Calculated properties

At the r2SCAN with independent particles and HSE06's gap, at 589 nm level, BiTa7O19 (P-6c2) shows a birefringence at 589 nm (if below the direct band gap) of 0.058 and a refractive index n at 589 nm (below the direct band gap) of 2.30. According to r2SCAN with independent particles and HSE06's gap, at 589 nm, CuGdS2 (P2_1/c) has a birefringence at 589 nm (if below the direct band gap) of 0.185 and a refractive index n at 589 nm (below the direct band gap) of 3.17. At the r2SCAN with independent particles and HSE06's gap, at 589 nm level, CaGeO3 wollastonite (P-1) shows a birefringence at 589 nm (if below the direct band gap) of 0.045 and a refractive index n at 589 nm (below the direct band gap) of 1.70. According to r2SCAN with independent particles and HSE06's gap, at 589 nm, TeO2 (tellurium(IV) oxide) (P2_12_12_1) has a birefringence at 589 nm (if below the direct band gap) of 0.115 and a refractive index n at 589 nm (below the direct band gap) of 2.32. According to r2SCAN with independent particles and HSE06's gap, at 589 nm, SrGeTeO6 (P312) has a birefringence at 589 nm (if below the direct band gap) of 0.047 and a refractive index n at 589 nm (below the direct band gap) of 1.79. According to r2SCAN with independent particles and HSE06's gap, at 589 nm, KYGeS4 (P21) has a birefringence at 589 nm (if below the direct band gap) of 0.127 and a refractive index n at 589 nm (below the direct band gap) of 2.26. According to r2SCAN with independent particles and HSE06's gap, at 589 nm, Y2Sr3Ge3O12 (Ia-3d) has a birefringence at 589 nm (if below the direct band gap) of 0.000 and a refractive index n at 589 nm (below the direct band gap) of 1.81. According to r2SCAN+rVV10 with independent particles and HSE06's gap, at 589 nm, MgCu2SiSeS3 (Cm) has a birefringence at 589 nm (if below the direct band gap) of 0.101 and a refractive index n at 589 nm (below the direct band gap) of 2.59. According to r2SCAN with independent particles and HSE06's gap, at 589 nm, Ga2LiKCs4F12 (R-3m) has a birefringence at 589 nm (if below the direct band gap) of 0.001 and a refractive index n at 589 nm (below the direct band gap) of 1.49. According to r2SCAN with independent particles and HSE06's gap, at 589 nm, MgSr2Ge2O7 (P-42_1m) has a birefringence at 589 nm (if below the direct band gap) of 0.041 and a refractive index n at 589 nm (below the direct band gap) of 1.70. According to r2SCAN with independent particles and HSE06's gap, at 589 nm, Sn2CaO3 (Pnma) has a birefringence at 589 nm (if below the direct band gap) of 0.137 and a refractive index n at 589 nm (below the direct band gap) of 2.43. According to r2SCAN with independent particles and HSE06's gap, at 589 nm, Ti5CaSr2Ba2O15 (Amm2) has a birefringence at 589 nm (if below the direct band gap) of 0.057 and a refractive index n at 589 nm (below the direct band gap) of 2.26. At the r2SCAN+rVV10 with independent particles and HSE06's gap, at 589 nm level, InAlN2 (Pmc21) shows a birefringence at 589 nm (if below the direct band gap) of 0.050 and a refractive index n at 589 nm (below the direct band gap) of 2.37. At the r2SCAN with independent particles and HSE06's gap, at 589 nm level, Sr3GeO5 (P4/ncc) shows a birefringence at 589 nm (if below the direct band gap) of 0.012 and a refractive index n at 589 nm (below the direct band gap) of 1.79. According to r2SCAN with independent particles and HSE06's gap, at 589 nm, zincite (zinc(II) oxide) has a birefringence at 589 nm (if below the direct band gap) of 0.003 and a refractive index n at 589 nm (below the direct band gap) of 2.06. According to r2SCAN with independent particles and HSE06's gap, at 589 nm, Sc2O2S (P63/mmc) has a birefringence at 589 nm (if below the direct band gap) of 0.035 and a refractive index n at 589 nm (below the direct band gap) of 2.45. At the r2SCAN with independent particles and HSE06's gap, at 589 nm level, Hf2Y2O5Se2 (I4/mmm) shows a birefringence at 589 nm (if below the direct band gap) of 0.015 and a refractive index n at 589 nm (below the direct band gap) of 2.38. According to r2SCAN+U with independent particles and r2SCAN+U's gap, at 589 nm, double perovskite barium manganese tungstate has a birefringence at 589 nm (if below the direct band gap) of 0.001 and a refractive index n at 589 nm (below the direct band gap) of 2.32. At the r2SCAN with independent particles and HSE06's gap, at 589 nm level, Cd2SiO4 (cadmium orthosilicate) (R-3) shows a birefringence at 589 nm (if below the direct band gap) of 0.025 and a refractive index n at 589 nm (below the direct band gap) of 1.74. At the r2SCAN+U with independent particles and r2SCAN+U's gap, at 589 nm level, spinel Cu2GeO4 (I4_1/amd) shows a birefringence at 589 nm (if below the direct band gap) of 0.488 and a refractive index n at 589 nm (below the direct band gap) of 2.40. At the r2SCAN with independent particles and HSE06's gap, at 589 nm level, dolomite-type BaTi(BO3)2 (R-3) shows a birefringence at 589 nm (if below the direct band gap) of 0.124 and a refractive index n at 589 nm (below the direct band gap) of 1.92. According to r2SCAN with independent particles and HSE06's gap, at 589 nm, post-titanite CaGe2O5 has a birefringence at 589 nm (if below the direct band gap) of 0.068 and a refractive index n at 589 nm (below the direct band gap) of 1.87. At the r2SCAN with independent particles and HSE06's gap, at 589 nm level, Lu2Mo3O12 (Pbcn) shows a birefringence at 589 nm (if below the direct band gap) of 0.008 and a refractive index n at 589 nm (below the direct band gap) of 1.83. According to r2SCAN with independent particles and HSE06's gap, at 589 nm, HfSiO4 (hafnium orthosilicate) (I4_1/amd) has a birefringence at 589 nm (if below the direct band gap) of 0.057 and a refractive index n at 589 nm (below the direct band gap) of 1.88.